[DFT-PBEsol] ordered Ta0.5Nb0.5Al3 in #12, neutral aluminum monovacancy (VAl) (next to 8 Al, 1 Nb and 3 Ta), 24 atoms per supercell: D(E) averaged from about 0.4 eV below to about 0.4 eV above E_F = 0.381 states/eV per atom